According to r²SCAN+rVV10, Fm-3m Rh(111) on R-3c RhF3(01-12) (remark: this method failed a lab check: work of separation) has a work of separation of 1.51 J/m².

At the r²SCAN+rVV10 level, Rh2P (110) [Fm-3m]/Rb3AuO (110) [Pm-3m] (remark: this method failed a lab check: work of separation) shows a work of separation of 0.627 J/m².

At the r²SCAN+rVV10 level, NaRhO2 (0001) [R-3m]/Tm2O2S (0001) [P-3m1] shows a work of separation of 0.428 J/m², a shortest distance across of 2.45 Å and an interface dipole of -0.391 eV.

At the r²SCAN+rVV10 level, Rh (111) [Fm-3m]/HoTl (111) [Pm-3m] shows a work of separation of 3.79 J/m², a shortest distance across of 2.60 Å and a contact potential of 2.29 eV.

According to r²SCAN+rVV10, GaAs (110) [F-43m]/Ba2ZrO4 (001) [I4/mmm] has a work of separation of 0.572 J/m², a shortest distance across of 1.85 Å and an interface dipole of 2.45 eV.

At the r²SCAN+rVV10 level, Er (0001) [P6_3/mmc]/CuInTe2 (103) [I-42d] (remark: this method failed a lab check: work of separation) shows a work of separation of 2.29 J/m².

At the r²SCAN+rVV10 level, F-43m LiZnP(110) on P4/nmm Bi2OS2(001) shows a work of separation of 0.640 J/m², a shortest distance across of 2.47 Å and an interface dipole of -0.194 eV.

At the r²SCAN+rVV10 level, NaCl (100) [Fm-3m]/Nd2O2S (01-11) [P-3m1] shows a work of separation of 0.653 J/m², a shortest distance across of 2.34 Å and an interface dipole of -0.271 eV.

At the r²SCAN+rVV10 level, R-3m GeSb2Te4(0001) on R-3 CaSnO3(0001) shows a work of separation of 0.344 J/m², a shortest distance across of 3.32 Å and an interface dipole of 1.11 eV.

At the r²SCAN+rVV10 level, BAs (111)B [F-43m]/WSe2 (0001) [P6_3/mmc] shows a work of separation of 0.286 J/m² and a shortest distance across of 3.66 Å.

At the r²SCAN+rVV10 level, TaTe2 (20-1) [C2/m]/ScF3 (110) [Pm-3m] (remark: this method failed a lab check: work of separation) shows a work of separation of 0.139 J/m².

At the r²SCAN+rVV10 level, P6/mmm LaCu2(10-11) on P63/mmc Tl(10-11) shows a work of separation of 1.53 J/m², a shortest distance across of 2.64 Å and a contact potential of -0.655 eV.

According to r²SCAN+rVV10, Au(001) on Al2SiO5(101) (andalusite structure) (remark: this method failed a lab check: a work of adhesion's change between two substrates) has a work of separation of 0.820 J/m², a work of adhesion (at most twice the metal's surface energy) of 0.820 J/m² and a contact angle of 114 degrees.

According to r²SCAN+rVV10, Cu3Al (100) [Pmmn]/Bi4Te3 (10-14) [R-3m] (remark: this method failed a lab check: work of separation) has a work of separation of 1.32 J/m².

According to r²SCAN+rVV10, Pnnm Ti2Se(100) on Imm2 Cu2SnTe3(010) has a work of separation of 2.06 J/m², a shortest distance across of 2.45 Å and a contact potential of -0.797 eV.

According to r²SCAN+rVV10, LaSe (100) [Fm-3m]/BaO2 (110) [I4/mmm], fit 2 (remark: this method failed a lab check: work of separation) has a work of separation of 3.48 J/m².